Relaxed structures from a DFT study of IrO(hfac) adsorbed on Ir(100)

They can include metastable forms and reference structures, such as a clean host or a free molecule. Learned potentials proposed many of the starting structures, and made any amorphous part.

A slab (C5F6HIr126O3), relaxed in rev-vdW-DF2 with the first 75 atoms held:
141
Lattice="13.643 0 0 0 13.643 0 0 0 25" pbc="T T F"
Ir 0 0 6
Ir 2.729 0 6
Ir 5.457 0 6
Ir 8.186 0 6
Ir 10.914 0 6
Ir 0 2.729 6
Ir 2.729 2.729 6
Ir 5.457 2.729 6
Ir 8.186 2.729 6
Ir 10.914 2.729 6
Ir 0 5.457 6
Ir 2.729 5.457 6
Ir 5.457 5.457 6
Ir 8.186 5.457 6
Ir 10.914 5.457 6
Ir 0 8.186 6
Ir 2.729 8.186 6
Ir 5.457 8.186 6
Ir 8.186 8.186 6
Ir 10.914 8.186 6
Ir 0 10.914 6
Ir 2.729 10.914 6
Ir 5.457 10.914 6
Ir 8.186 10.914 6
Ir 10.914 10.914 6
Ir 1.364 1.364 7.929
Ir 4.093 1.364 7.929
Ir 6.822 1.364 7.929
Ir 9.55 1.364 7.929
Ir 12.279 1.364 7.929
Ir 1.364 4.093 7.929
Ir 4.093 4.093 7.929
Ir 6.822 4.093 7.929
Ir 9.55 4.093 7.929
Ir 12.279 4.093 7.929
Ir 1.364 6.822 7.929
Ir 4.093 6.822 7.929
Ir 6.822 6.822 7.929
Ir 9.55 6.822 7.929
Ir 12.279 6.822 7.929
Ir 1.364 9.55 7.929
Ir 4.093 9.55 7.929
Ir 6.822 9.55 7.929
Ir 9.55 9.55 7.929
Ir 12.279 9.55 7.929
Ir 1.364 12.279 7.929
Ir 4.093 12.279 7.929
Ir 6.822 12.279 7.929
Ir 9.55 12.279 7.929
Ir 12.279 12.279 7.929
Ir 0 0 9.859
Ir 2.729 0 9.859
Ir 5.457 0 9.859
Ir 8.186 0 9.859
Ir 10.914 0 9.859
Ir 0 2.729 9.859
Ir 2.729 2.729 9.859
Ir 5.457 2.729 9.859
Ir 8.186 2.729 9.859
Ir 10.914 2.729 9.859
Ir 0 5.457 9.859
Ir 2.729 5.457 9.859
Ir 5.457 5.457 9.859
Ir 8.186 5.457 9.859
Ir 10.914 5.457 9.859
Ir 0 8.186 9.859
Ir 2.729 8.186 9.859
Ir 5.457 8.186 9.859
Ir 8.186 8.186 9.859
Ir 10.914 8.186 9.859
Ir 0 10.914 9.859
Ir 2.729 10.914 9.859
Ir 5.457 10.914 9.859
Ir 8.186 10.914 9.859
Ir 10.914 10.914 9.859
Ir 1.357 1.368 11.816
Ir 4.091 1.363 11.804
Ir 6.817 1.367 11.801
Ir 9.561 1.368 11.826
Ir 12.281 1.374 11.834
Ir 1.362 4.089 11.812
Ir 4.09 4.094 11.8
Ir 6.824 4.096 11.809
Ir 9.549 4.074 11.81
Ir 12.278 4.081 11.814
Ir 1.356 6.813 11.831
Ir 4.086 6.827 11.804
Ir 6.842 6.824 11.823
Ir 9.546 6.825 11.803
Ir 12.289 6.828 11.821
Ir 6.827 9.543 11.812
Ir 12.271 9.546 11.806
Ir 1.37 9.551 11.802
Ir 4.091 9.554 11.804
Ir 9.545 9.555 11.814
Ir 1.369 12.277 11.799
Ir 4.093 12.279 11.807
Ir 6.813 12.278 11.796
Ir 9.547 12.281 11.801
Ir 12.281 12.282 11.799
Ir 5.457 0 13.626
Ir 2.743 2.722 13.625
Ir 5.447 2.725 13.624
Ir 8.15 2.714 13.624
Ir 2.754 5.46 13.625
Ir 5.451 5.452 13.622
Ir 10.956 5.47 13.585
Ir 0.008 8.217 13.631
Ir 2.73 8.194 13.629
Ir 5.445 8.19 13.624
Ir 0.001 10.92 13.624
Ir 2.728 10.917 13.627
Ir 5.458 10.918 13.625
Ir 8.181 10.928 13.623
Ir 10.916 10.926 13.622
Ir 0.007 13.621 13.623
Ir 2.727 13.641 13.625
Ir 8.175 13.634 13.618
Ir 10.917 13.614 13.623
Ir 0.04 2.729 13.721
Ir 8.11 5.438 13.732
Ir 0.009 5.475 13.689
Ir 8.092 8.204 13.719
Ir 10.998 8.224 13.721
Ir 10.832 2.708 13.798
O 9.525 7.846 15.119
O 13.24 4.929 15.597
Ir 9.734 5.957 15.624
C 12.098 2.735 15.667
C 13.319 3.575 15.673
C 10.671 3.063 15.926
H 12.325 1.714 15.986
O 10.183 4.237 16.38
F 10.367 0.709 16.504
F 1.878 3.77 16.608
F 8.63 2.028 16.657
F 0.883 1.835 16.831
C 9.973 1.977 16.789
C 0.68 3.173 16.773
F 0.195 3.56 17.98
F 10.265 2.19 18.092

A slab (C5F6HIr126O3), relaxed in rev-vdW-DF2 with the first 75 atoms held:
141
Lattice="13.643 0 0 0 13.643 0 0 0 25" pbc="T T F"
Ir 0 0 6
Ir 2.729 0 6
Ir 5.457 0 6
Ir 8.186 0 6
Ir 10.914 0 6
Ir 0 2.729 6
Ir 2.729 2.729 6
Ir 5.457 2.729 6
Ir 8.186 2.729 6
Ir 10.914 2.729 6
Ir 0 5.457 6
Ir 2.729 5.457 6
Ir 5.457 5.457 6
Ir 8.186 5.457 6
Ir 10.914 5.457 6
Ir 0 8.186 6
Ir 2.729 8.186 6
Ir 5.457 8.186 6
Ir 8.186 8.186 6
Ir 10.914 8.186 6
Ir 0 10.914 6
Ir 2.729 10.914 6
Ir 5.457 10.914 6
Ir 8.186 10.914 6
Ir 10.914 10.914 6
Ir 1.364 1.364 7.929
Ir 4.093 1.364 7.929
Ir 6.822 1.364 7.929
Ir 9.55 1.364 7.929
Ir 12.279 1.364 7.929
Ir 1.364 4.093 7.929
Ir 4.093 4.093 7.929
Ir 6.822 4.093 7.929
Ir 9.55 4.093 7.929
Ir 12.279 4.093 7.929
Ir 1.364 6.822 7.929
Ir 4.093 6.822 7.929
Ir 6.822 6.822 7.929
Ir 9.55 6.822 7.929
Ir 12.279 6.822 7.929
Ir 1.364 9.55 7.929
Ir 4.093 9.55 7.929
Ir 6.822 9.55 7.929
Ir 9.55 9.55 7.929
Ir 12.279 9.55 7.929
Ir 1.364 12.279 7.929
Ir 4.093 12.279 7.929
Ir 6.822 12.279 7.929
Ir 9.55 12.279 7.929
Ir 12.279 12.279 7.929
Ir 0 0 9.859
Ir 2.729 0 9.859
Ir 5.457 0 9.859
Ir 8.186 0 9.859
Ir 10.914 0 9.859
Ir 0 2.729 9.859
Ir 2.729 2.729 9.859
Ir 5.457 2.729 9.859
Ir 8.186 2.729 9.859
Ir 10.914 2.729 9.859
Ir 0 5.457 9.859
Ir 2.729 5.457 9.859
Ir 5.457 5.457 9.859
Ir 8.186 5.457 9.859
Ir 10.914 5.457 9.859
Ir 0 8.186 9.859
Ir 2.729 8.186 9.859
Ir 5.457 8.186 9.859
Ir 8.186 8.186 9.859
Ir 10.914 8.186 9.859
Ir 0 10.914 9.859
Ir 2.729 10.914 9.859
Ir 5.457 10.914 9.859
Ir 8.186 10.914 9.859
Ir 10.914 10.914 9.859
Ir 1.364 1.367 11.804
Ir 4.103 1.361 11.818
Ir 6.824 1.359 11.835
Ir 9.53 1.356 11.828
Ir 12.282 1.365 11.801
Ir 1.365 4.091 11.803
Ir 4.092 4.095 11.803
Ir 6.822 4.093 11.802
Ir 9.551 4.086 11.803
Ir 12.284 4.088 11.8
Ir 1.363 6.815 11.8
Ir 4.094 6.82 11.802
Ir 6.833 6.835 11.817
Ir 9.56 6.833 11.837
Ir 12.262 6.835 11.832
Ir 1.365 9.544 11.797
Ir 9.546 9.546 11.808
Ir 12.264 9.537 11.834
Ir 4.096 9.56 11.821
Ir 6.799 9.569 11.82
Ir 1.362 12.281 11.794
Ir 4.088 12.281 11.811
Ir 6.82 12.287 11.808
Ir 9.549 12.29 11.793
Ir 12.281 12.275 11.796
Ir 0.007 0.001 13.624
Ir 2.711 0.005 13.623
Ir 10.947 0.003 13.61
Ir 0.001 2.727 13.628
Ir 2.73 2.732 13.625
Ir 8.185 2.747 13.634
Ir 10.919 2.723 13.623
Ir 5.454 2.75 13.628
Ir 0.007 5.448 13.626
Ir 8.183 5.446 13.629
Ir 10.919 5.416 13.623
Ir 2.728 5.457 13.626
Ir 5.46 5.456 13.627
Ir 0.038 8.18 13.625
Ir 2.732 8.178 13.625
Ir 5.442 8.163 13.632
Ir -0.001 10.923 13.618
Ir 2.689 10.91 13.615
Ir 8.133 10.87 13.639
Ir 5.418 0.016 13.711
Ir 8.149 8.169 13.675
Ir 5.414 10.896 13.689
Ir 10.969 10.968 13.671
Ir 8.261 0.005 13.79
Ir 10.974 8.096 13.788
Ir 9.618 9.759 15.442
O 5.508 11.473 15.609
O 10.735 8.304 15.721
O 8.224 11.333 15.687
C 8.269 12.735 15.726
C 5.632 12.825 15.663
C 6.987 13.445 15.674
H 7.003 0.785 16.148
F 10.491 12.765 16.637
F 3.431 13.006 16.598
F 4.744 1.1 16.818
C 9.231 13.226 16.814
C 4.714 13.389 16.764
F 9.282 0.929 16.874
F 8.808 12.773 18.021
F 5.121 12.928 17.972

A slab (C5F6HIr126O3), relaxed in rev-vdW-DF2 with the first 75 atoms held:
141
Lattice="13.643 0 0 0 13.643 0 0 0 25" pbc="T T F"
Ir 0 0 6
Ir 2.729 0 6
Ir 5.457 0 6
Ir 8.186 0 6
Ir 10.914 0 6
Ir 0 2.729 6
Ir 2.729 2.729 6
Ir 5.457 2.729 6
Ir 8.186 2.729 6
Ir 10.914 2.729 6
Ir 0 5.457 6
Ir 2.729 5.457 6
Ir 5.457 5.457 6
Ir 8.186 5.457 6
Ir 10.914 5.457 6
Ir 0 8.186 6
Ir 2.729 8.186 6
Ir 5.457 8.186 6
Ir 8.186 8.186 6
Ir 10.914 8.186 6
Ir 0 10.914 6
Ir 2.729 10.914 6
Ir 5.457 10.914 6
Ir 8.186 10.914 6
Ir 10.914 10.914 6
Ir 1.364 1.364 7.929
Ir 4.093 1.364 7.929
Ir 6.822 1.364 7.929
Ir 9.55 1.364 7.929
Ir 12.279 1.364 7.929
Ir 1.364 4.093 7.929
Ir 4.093 4.093 7.929
Ir 6.822 4.093 7.929
Ir 9.55 4.093 7.929
Ir 12.279 4.093 7.929
Ir 1.364 6.822 7.929
Ir 4.093 6.822 7.929
Ir 6.822 6.822 7.929
Ir 9.55 6.822 7.929
Ir 12.279 6.822 7.929
Ir 1.364 9.55 7.929
Ir 4.093 9.55 7.929
Ir 6.822 9.55 7.929
Ir 9.55 9.55 7.929
Ir 12.279 9.55 7.929
Ir 1.364 12.279 7.929
Ir 4.093 12.279 7.929
Ir 6.822 12.279 7.929
Ir 9.55 12.279 7.929
Ir 12.279 12.279 7.929
Ir 0 0 9.859
Ir 2.729 0 9.859
Ir 5.457 0 9.859
Ir 8.186 0 9.859
Ir 10.914 0 9.859
Ir 0 2.729 9.859
Ir 2.729 2.729 9.859
Ir 5.457 2.729 9.859
Ir 8.186 2.729 9.859
Ir 10.914 2.729 9.859
Ir 0 5.457 9.859
Ir 2.729 5.457 9.859
Ir 5.457 5.457 9.859
Ir 8.186 5.457 9.859
Ir 10.914 5.457 9.859
Ir 0 8.186 9.859
Ir 2.729 8.186 9.859
Ir 5.457 8.186 9.859
Ir 8.186 8.186 9.859
Ir 10.914 8.186 9.859
Ir 0 10.914 9.859
Ir 2.729 10.914 9.859
Ir 5.457 10.914 9.859
Ir 8.186 10.914 9.859
Ir 10.914 10.914 9.859
Ir 1.349 1.373 11.801
Ir 4.102 1.384 11.803
Ir 6.822 1.353 11.83
Ir 9.535 1.363 11.812
Ir 12.285 1.366 11.811
Ir 1.364 4.097 11.804
Ir 4.104 4.095 11.813
Ir 6.823 4.089 11.813
Ir 9.549 4.083 11.801
Ir 12.284 4.092 11.805
Ir 1.367 6.819 11.8
Ir 4.099 6.828 11.813
Ir 6.822 6.83 11.807
Ir 9.556 6.827 11.803
Ir 12.282 6.813 11.8
Ir 1.363 9.547 11.804
Ir 4.099 9.548 11.832
Ir 12.286 9.546 11.801
Ir 6.817 9.559 11.822
Ir 9.562 9.553 11.801
Ir 1.348 12.28 11.794
Ir 4.088 12.278 11.795
Ir 9.532 12.251 11.82
Ir 12.283 12.279 11.799
Ir 6.808 12.264 11.852
Ir 2.704 0.008 13.6
Ir 0.003 2.735 13.628
Ir 2.722 2.738 13.623
Ir 10.92 2.731 13.623
Ir 8.197 5.442 13.613
Ir 0.005 5.46 13.627
Ir 2.734 5.467 13.626
Ir 5.461 5.469 13.63
Ir 10.919 5.455 13.625
Ir 0.008 8.181 13.625
Ir 2.726 8.178 13.627
Ir 10.937 8.177 13.615
Ir 2.684 10.914 13.614
Ir 10.929 10.906 13.626
Ir 13.637 10.909 13.623
Ir 10.925 13.633 13.613
Ir 13.642 13.638 13.626
Ir 5.318 0.024 13.671
Ir 8.274 2.743 13.719
Ir 5.381 2.754 13.714
Ir 8.241 8.101 13.653
Ir 5.517 8.189 13.726
Ir 8.203 10.916 13.693
Ir 8.323 13.618 13.714
Ir 5.345 10.996 13.798
O 6.829 2.297 15.105
O 7.82 9.399 15.249
C 6.515 8.967 15.539
Ir 6.823 0.371 15.586
C 5.49 10.003 15.731
C 5.593 11.434 15.964
H 4.547 9.575 16.085
O 6.733 12.111 16.19
F 3.223 11.418 16.543
F 7.475 6.994 16.555
C 6.575 7.982 16.726
C 4.429 11.954 16.843
F 4.293 13.303 16.817
F 5.365 7.416 16.947
F 6.923 8.653 17.852
F 4.705 11.616 18.127

A slab (C5F6HIr126O3), relaxed in rev-vdW-DF2 with the first 75 atoms held:
141
Lattice="13.643 0 0 0 13.643 0 0 0 25" pbc="T T F"
Ir 0 0 6
Ir 2.729 0 6
Ir 5.457 0 6
Ir 8.186 0 6
Ir 10.914 0 6
Ir 0 2.729 6
Ir 2.729 2.729 6
Ir 5.457 2.729 6
Ir 8.186 2.729 6
Ir 10.914 2.729 6
Ir 0 5.457 6
Ir 2.729 5.457 6
Ir 5.457 5.457 6
Ir 8.186 5.457 6
Ir 10.914 5.457 6
Ir 0 8.186 6
Ir 2.729 8.186 6
Ir 5.457 8.186 6
Ir 8.186 8.186 6
Ir 10.914 8.186 6
Ir 0 10.914 6
Ir 2.729 10.914 6
Ir 5.457 10.914 6
Ir 8.186 10.914 6
Ir 10.914 10.914 6
Ir 1.364 1.364 7.929
Ir 4.093 1.364 7.929
Ir 6.822 1.364 7.929
Ir 9.55 1.364 7.929
Ir 12.279 1.364 7.929
Ir 1.364 4.093 7.929
Ir 4.093 4.093 7.929
Ir 6.822 4.093 7.929
Ir 9.55 4.093 7.929
Ir 12.279 4.093 7.929
Ir 1.364 6.822 7.929
Ir 4.093 6.822 7.929
Ir 6.822 6.822 7.929
Ir 9.55 6.822 7.929
Ir 12.279 6.822 7.929
Ir 1.364 9.55 7.929
Ir 4.093 9.55 7.929
Ir 6.822 9.55 7.929
Ir 9.55 9.55 7.929
Ir 12.279 9.55 7.929
Ir 1.364 12.279 7.929
Ir 4.093 12.279 7.929
Ir 6.822 12.279 7.929
Ir 9.55 12.279 7.929
Ir 12.279 12.279 7.929
Ir 0 0 9.859
Ir 2.729 0 9.859
Ir 5.457 0 9.859
Ir 8.186 0 9.859
Ir 10.914 0 9.859
Ir 0 2.729 9.859
Ir 2.729 2.729 9.859
Ir 5.457 2.729 9.859
Ir 8.186 2.729 9.859
Ir 10.914 2.729 9.859
Ir 0 5.457 9.859
Ir 2.729 5.457 9.859
Ir 5.457 5.457 9.859
Ir 8.186 5.457 9.859
Ir 10.914 5.457 9.859
Ir 0 8.186 9.859
Ir 2.729 8.186 9.859
Ir 5.457 8.186 9.859
Ir 8.186 8.186 9.859
Ir 10.914 8.186 9.859
Ir 0 10.914 9.859
Ir 2.729 10.914 9.859
Ir 5.457 10.914 9.859
Ir 8.186 10.914 9.859
Ir 10.914 10.914 9.859
Ir 4.099 1.347 11.838
Ir 6.828 1.345 11.85
Ir 1.37 1.36 11.806
Ir 9.53 1.35 11.824
Ir 12.276 1.38 11.78
Ir 1.361 4.099 11.797
Ir 4.091 4.101 11.794
Ir 6.818 4.102 11.802
Ir 9.551 4.095 11.804
Ir 12.276 4.097 11.802
Ir 1.364 6.827 11.803
Ir 4.096 6.825 11.796
Ir 6.831 6.817 11.805
Ir 9.552 6.813 11.81
Ir 12.279 6.816 11.804
Ir 9.55 9.545 11.796
Ir 12.289 9.535 11.781
Ir 1.396 9.564 11.826
Ir 4.098 9.564 11.829
Ir 6.835 9.552 11.806
Ir 1.363 12.279 11.818
Ir 4.083 12.284 11.837
Ir 6.811 12.293 11.809
Ir 9.555 12.271 11.811
Ir 12.285 12.276 11.786
Ir 10.957 0.013 13.604
Ir 13.598 0.01 13.604
Ir 8.193 2.74 13.625
Ir 10.919 2.731 13.625
Ir 13.634 2.733 13.618
Ir 2.707 2.766 13.606
Ir 5.458 2.769 13.615
Ir 0.003 5.459 13.623
Ir 2.729 5.463 13.621
Ir 5.456 5.467 13.622
Ir 8.191 5.451 13.63
Ir 10.918 5.454 13.626
Ir 0.003 8.185 13.623
Ir 2.732 8.163 13.632
Ir 5.46 8.174 13.622
Ir 8.195 8.179 13.618
Ir 10.927 8.181 13.622
Ir 10.964 10.891 13.599
Ir 13.62 10.898 13.607
Ir 2.743 10.885 13.701
Ir 5.466 10.869 13.656
Ir 2.635 0.072 13.778
Ir 8.245 0.057 13.76
Ir 8.259 10.81 13.783
Ir 5.345 0.12 13.861
O 8.669 12.222 15.159
Ir 6.734 12.217 15.407
O 2.874 11.385 15.677
C 3.191 0.186 15.846
C 2.408 12.619 15.822
C 4.681 0.208 15.913
H 2.686 1.037 16.315
F 4.638 2.587 16.398
F 0.284 11.647 16.444
O 5.25 12.707 16.497
F 0.455 0.18 16.623
C 1.14 12.657 16.703
C 5.166 1.394 16.784
F 6.508 1.517 16.791
F 1.542 12.516 17.99
F 4.768 1.195 18.064
